Simulation summary

Compound  Space group  System  observed  Functional  Remark  Result
inverse Heusler Mn2CoGa  F-43m  -  -  PBEsol+DMFT  -  largest lasting moment of a d shell in the paramagnet 2.587 μB; largest instantaneous moment of a d shell 2.984 μB
Hg4ZnMgSe6  Cm  -  -  DFT (LDA)  -  theoretical band gap 0.00 eV
AgPdSr2(010) surface  P21/m  9.2 Å thick  -  HISS  -  theoretical band gap 0.00 eV
PtRh2Ir(11-20) surface  R-3m  5.4 Å thick  -  vdW-DF-cx  -  work function 4.85 eV
MnRbI3  P-1  Te dopant on an I site (Te_I) (4-fold site), 1 out of 18  -  TASK  -  net spin moment of the cell 1 μB; largest spin moment on one atom 4.467 μB
PdAg2F4  -  (010) slab, roughly 9 angstroms thick, using the ordered phase's crystallographic axes  -  DFT-r2SCAN  -  electron affinity 4.52 eV
Pt6ScY5  C2/m  neutral Y vacancy (V_Y) (next to 8 Pt, 2 Sc and 4 Y), 24 atoms/cell  -  DFT-PBEsol  -  density of states within about 0.4 eV of the Fermi level 0.575 states/eV per atom
Ni9TaSi2  P4/mmm  neutral Si on the Ni site (Si_Ni) (site 3 of 4), 48 atoms/cell  -  DFT-r2SCAN  -  mean outward shift of the defect site's first shell of neighbours -0.003 Å; largest shift of a host atom 0.118 Å
ZnSe  -  -  band gap 2.7 eV (zincblende, 298 K)  DFT-PBEsol  -  theoretical widest gap near the Fermi level 1.235 eV; theoretical gap between filled and empty levels 1.235 eV
VBa2Se4  P21/m  -  -  DFT-r2SCAN  -  density of states within about 0.4 eV of the Fermi level 0.266 states/eV per atom; spin polarisation near the Fermi level 99.68 %; largest spin moment on one atom 1.066 μB
Zn2Pd8Pt(100) surface  C2/m  13.4 Å thick  -  mBEEF  -  density of states within about 0.2 eV of the Fermi level 1.081 states/eV per atom
stannite SnCoCu2Se4  -  Hg dopant on a Cu site (Hg_Cu), 1 out of 8  -  DFT-r2SCAN  doubtful  net spin moment of the cell 0.001 μB; largest spin moment on one atom 2.279 μB
ordered In1.5Ga0.5O3  R-3  Ge dopant on a Ga site (Ge_Ga) (site 2 of 2), 1 out of 4  -  DFT-HSE06  doubtful: it includes the strain energy of another functional's geometry  substitution energy 1.58 eV
WNb2Si2(100) surface  P4/mbm  13.1 Å thick  -  DFT (LDA)  -  density of states within about 0.2 eV of the Fermi level 0.508 states/eV per atom
NdCuGa3  I4mm  -  -  DFT-PBEsol  -  formation energy -0.53 eV/atom
Y2LiNaF8  Cmcm  -  -  MS0  -  theoretical widest gap near the Fermi level 8.107 eV; theoretical gap between filled and empty levels 8.107 eV
Nb2Hf2C3  C2/m  -  -  DFT-r2SCAN  -  lattice constant a 10.82 Å; lattice constant b 3.238 Å; lattice constant c 5.512 Å; density 10.23 g/cm³; mean distance to the nearest neighbour 2.200 Å; β of the conventional cell 103.2 °
NbFeO4  C2/m  -  -  DFT-PBEsol  not the ground state  theoretical gap between filled and empty levels 0.052 eV
Ga2Ni4Y2Sr  C2/m  neutral Ni vacancy (V_Ni) (9-fold site), vs. pure elements, 27 atoms/cell  -  DFT-HSE06  doubtful: it includes the strain energy of another functional's geometry  formation energy 1.44 eV
AuPt3As8  R-3  neutral As vacancy (V_As) (next to 1 As and 3 Pt), 24 atoms/cell  -  DFT-r2SCAN  -  mean outward shift of the defect site's first shell of neighbours -0.044 Å; largest shift of a host atom 0.304 Å
Sc2TeS  P63/mmc  (11-20) surface, 3.8 Å film  -  r²SCAN+SOC  -  density of states within about 0.4 eV of the Fermi level 0.706 states/eV per atom
tetragonal InAgSe2  -  -  -  SOGGA  -  shear modulus (Hill average) 13.94 GPa; Young's modulus (Hill average) 38.61 GPa; elastic constant C11 67.06 GPa; elastic constant C12 50.80 GPa; elastic constant C13 50.29 GPa; elastic constant C33 65.83 GPa
Zr3TiN  C2/m  -  -  DFT-r2SCAN  -  formation energy -0.81 eV/atom
La2CaTe3(10-10) surface  P-3m1  7.8 Å thick  -  r²SCAN+SOC  -  density of states within about 0.2 eV of the Fermi level 0.998 states/eV per atom
La4Sb3Bi  I4/mmm  -  -  DFT-r2SCAN  -  formation energy -1.48 eV/atom
Al3Ga2As3Sb2(100) surface  Imm2  8.3 Å thick  -  DFT (LDA)  -  ionization potential 4.89 eV
Mo4WNb(010) surface  Cmm2  11.2 Å thick  -  DFT-PBEsol  -  density of states within about 0.2 eV of the Fermi level 0.699 states/eV per atom
CoCuBaF6(100) surface  C2  11.2 Å thick  -  DFT-PBEsol  -  ionization potential 5.54 eV
SnGe3  I-42d  neutral H interstitial, 32-atom cell  -  DFT-HSE06  -  density of states within about 0.4 eV of the Fermi level 0.134 states/eV per atom
InPdBa(010) surface  C2/m  7.1 Å thick  -  r²SCAN+SOC  -  work function 2.91 eV
Sc2SbBi  Pbcm  -  -  DFT-HSE06  -  density of states within about 0.4 eV of the Fermi level 0.152 states/eV per atom
ordered Mg0.4Cd0.6S(11-20) surface  R-3m  5.6 Å thick  -  SevenNet-l3i5 (machine-learned potential)  -  surface energy 0.74 J/m2